First-principles data

crystal; space group; case; theory; remark; result
reaction CCC* → C2* + C* on Si-terminated TiSi(210) (axes b < c < a); -; -; RPBE//rev-vdW-DF2; "not checked against measurements; the surface itself rearranges"; surface reaction energy ΔE, each adsorbate in its own cell 0.97 eV
amorphous SiOCN (hydrogen content 11 at.%, cell composition Si40O40N18C10H14); -; one He atom, site: bottleneck of one cell, ring atoms: 11 Si, 2 C, 2 N, 7 O, center to nearest atom of undisturbed glass: 2.25 Å, closest contact: He–H 2.28 Å; r2SCAN+rVV10; "not checked against measurements; the glass is a bond-switching model"; "permeation activation energy E_P (maximum along the most favorable pathway through the glass, measured from the free gas) 0.02 eV; overall diffusion barrier along the optimal minimum-energy path (MEP) through the glass, referenced to the lowest-energy site 0.06 eV; ZPE correction to the activation energy of permeation 0.03 eV"
gaseous SiN; -; name: silicon mononitride; ωB97X-D3(BJ); -; "Hirshfeld charge q(Si) 0.35 e; Hirshfeld charge q(N) -0.35 e; unpaired spin population on silicon from Hirshfeld analysis 0.19; unpaired spin population on nitrogen from Hirshfeld analysis 0.81"
asymmetric 47° (-3 7 -6)/(-3 1 -6) GB in C11b-WSi2; -; -; LAK + Landauer transport; "the same calculation in r2SCAN missed its lab check on pure metals' clean boundaries; a lower structure may exist; sensitive to the cell, as the crystal has few channels"; "specific resistance 26.5 fΩ m²; mean reflection coefficient for electrons arriving from the (-3 7 -6) grain 78.3 %; mean reflection coefficient for electrons arriving from the (-3 1 -6) grain 79.7 %; Landauer conductance per unit area 0.02986 ×10¹⁵ S/m²"
the gas-phase reaction MgCp(NiPr2) → MgCp + NiPr2; -; -; ωB97M-V//PBE0-D3(BJ); not checked against measurements; "bond dissociation enthalpy, ΔH_298 306.9 kJ mol⁻¹; G(products) − G(reactants) at 298 K and 1 bar 258 kJ mol⁻¹; G(products) − G(reactants) at 500 K and 1 bar 222 kJ mol⁻¹; G(products) − G(reactants) at 700 K and 1 bar 186 kJ mol⁻¹"
uncovered (110) face of tungsten; -; "surface W atom (bonded to 10 W, and to F of the adsorbate; 0.2 Å above the adsorbate-free surface's top heavy atom; one of 2 alike) beside reacted SF6 (split into FS (on W) and 5 × F (on W)), coverage = 0.88/nm2"; r2SCAN on r2SCAN+rVV10 geometries; other products may be lower; "Bader charge on W in the ground state 0.55 e; QTAIM charge of W in the presence of the core hole, including the hole's charge 0.00 e; spread of initial-state W 4f7/2 binding-energy shifts over like sites (maximum minus minimum) 0.11 eV"
unsupported (110) nanosheet comprising 8 cationic layers of m-ZrO2 (P21/c); -; 1 NH3(ads) per side per cell, cell area 39 Å²; one-shot HSE06 on r2SCAN+rVV10 orbitals and geometries; not checked against measurements; "surface energy σ (mean of both faces, relative to the crystal and free NH3 at 0 K) 0.9 J m-2; excess energy over the bulk monoclinic (P21/c) polymorph and free NH3 molecules at 0 K 259.1 meV per cation; adsorption energy per NH3 relative to the bare film (negative if favorable) -1.228 eV"
gas-phase reaction SbH2(OiPr) → SbH + iPrOH; -; -; r2SCAN-D4//PBE0-D3(BJ); "not checked against measurements; the products need a change of spin"; one-step enthalpic barrier at 298 K 176.6 kJ mol⁻¹
the gas-phase dissociation GaH(NMe2)2⁺ → GaH(NMe2)⁺ + NMe2; -; -; ωB97M-V//ωB97X-D3(BJ); not checked against measurements; dissociation energy D_0 2.25 eV
CH3_ad on N-term. ε-TaN(10-11); -; -; r2SCAN+rVV10//rev-vdW-DF2; the same calculation in rev-vdW-DF2 missed its lab check on binding energies; "harmonic-oscillator adsorption free energy at 10 Pa, 200 °C -1.55 eV; harmonic-oscillator adsorption free energy at 10 Pa, 300 °C -1.32 eV; harmonic-oscillator adsorption free energy at 10 Pa, 400 °C -1.10 eV"
amorphous ternary oxide containing indium and gallium in a mole ratio of 1 to 1; -; "O atom (bonded to 3 In; 3.14 Å from the defect) at an O vacancy (charge 0; the missing O was bonded to 3 Ga; nearest metals Ga at 1.5 Å, Ga at 1.7 Å, Ga at 2.5 Å, In at 3.0 Å and Ga at 3.3 Å)"; r²SCAN; "not checked against measurements; a learned potential made the glass; with the core hole its sign may differ"; "initial-state ΔBE(O 1s) vs. the O mean in the defect-free film -0.58 eV; initial-state oxygen 1s core-electron binding energy minus that of the same atom without the defect 0.10 eV"
gaseous GaBr3(thf); -; name: tribromo(tetrahydrofuran)gallium; ωB97X-D3(BJ); -; "Hirshfeld charge q(Ga) 0.36 e; lowest Br Hirshfeld atomic charge -0.22 e; most positive Hirshfeld charge on a single Br atom -0.21 e; Hirshfeld charge on the tetrahydrofuran ligand 0.29 e"
elemental Ir in bulk form; Fm-3m; etch reaction Ir(s) + Hacac(g) → Ir(acac)(g) + 0.5 H2(g); RPBE//r2SCAN+rVV10; only r2SCAN+rVV10 has a lab check's verdict; ΔE_rxn per atom removed (overall reaction) 4.94 eV
β-Si3N4(0001) with surface densities of 6.0 NH2/nm² and 6.0 NH/nm²; -; etch step (*N)2(*NH)SiF + H2(g) → (*N)2SiHF···*NH2 (H2 adding across the Si-N back bond (to *NH)), in-plane supercell area: 1.50 nm2; r2SCAN+rVV10; -; "r(Si–H) for the newly formed bond, product 1.51 Å; r(N–H) for the newly formed bond, product 1.04 Å"
clean Ni(111) single-crystal surface; -; ordered monolayer of the thiol C4H10S (R-SH → RS* + ½ H2, R = butyl), Γ = 5.5 molecules nm⁻², 2/cell; BEEF-vdW on rev-vdW-DF2 geometries; "not checked against measurements; uncertain by about 0.2 μB"; change in spin moment of the ferromagnetic slab upon adsorption -0.3 μB per molecule
gaseous AlBrI; -; name: bromoiodoaluminium; ωB97X-D3(BJ); -; "ω_harm (mode 1 of 3, numbered by increasing wavenumber) 84 cm^-1; ω_harm (mode 2 of 3, numbered by increasing wavenumber) 327 cm^-1; ω_harm (mode 3 of 3, numbered by increasing wavenumber) 456 cm^-1"
gas-phase dissociative ionization e⁻ + WOF4(OMe2) → WOF4 + Me2O⁺ + 2 e⁻; -; -; r2SCAN-D4//ωB97X-D3(BJ); not checked against measurements; thermodynamic threshold energy at 0 K 10.34 eV
rock-salt TiN(001) / L12 Al3Sc(111) junction; -; bottom → top, 10:3 surface cells, ε_max = 1.8%, close-packed rows ∥; GGA-PBEsol; "the same calculation in r2SCAN missed its lab check; an idealized interface"; Al3Sc-on-TiN work of adhesion 1.43 J m-2
amorphous WO3, OH coverage 4.1 nm⁻² (native WOx model); -; reaction O-H* + Mo(NtBu)2(NMe2)2 → O-Mo(NtBu)2(NMe2)* + HNMe2 (Mo(NtBu)2(NMe2)2 = bis(tert-butylimido)bis(dimethylamido)molybdenum), 1.46 nm² periodic slab model; r2SCAN+rVV10; "not checked against measurements; a structure isn't fully relaxed; one patch of a glass that a learned potential made; other bonds change too; the product isn't quite the equation's"; reaction energy from the separated reactants to the adsorbed products -3.22 eV
Pt(111) with H at the transition state for inward diffusion; -; H coverage 2.1 atoms/nm², between the most stable surface site and the most stable subsurface site up to 2.15 Å deep; rev-vdW-DF2; -; "smaller of the two hydrogen normal-mode frequencies transverse to the reaction path with the host immobilized 208 cm^-1; ν_⊥(H) (higher of two modes perpendicular to the path, fixed host) 1187 cm^-1"
reaction Al(N(CH3)2)(CH3)* → Al(N(CH3)2)* + CH3* on Mo(321); -; -; r2SCAN+rVV10//rev-vdW-DF2; this method puts whole depositions too far uphill; surface reaction energy ΔE, each adsorbate in its own cell -0.81 eV
gas-phase reaction Cu(hfac)(vtms) → Cu(hfac) + vtms; -; hfac: hexafluoroacetylacetonate, vtms: vinyltrimethylsilane, SiC5H12; CCSD(T)//PBE0-D3(BJ); not checked against measurements; reaction enthalpy at 298 K 189.1 kJ mol⁻¹
α-Al2O3 (surface orientation (0001), no adsorbates); -; ordered monolayer of the alcohol C8H18O (R-OH → RO* + H*, R = octyl, H* on a surface anion), Γ = 5.11 molecules nm⁻², 1/cell; BEEF-vdW on rev-vdW-DF2 geometries; not checked against measurements; per-molecule reaction energy ΔE_r (from the uncoated surface and gaseous reactant, ΔE_r < 0 favorable) -2.11 eV
stepped silicon (001)-(2×1) surface, rebonded SB edge structure, all other surface sites capped by H; -; "reaction SiHCl(g) → SiHCl* (addition to dangling bonds; the Si atom bridges the two sites) at the two atoms of the upper terrace's last dimer (bare Si and bare Si), 4.73 nm² simulation cell"; rev-vdW-DF2//r2SCAN+rVV10; not checked against measurements; E(product) − E(separated reactants) -2.96 eV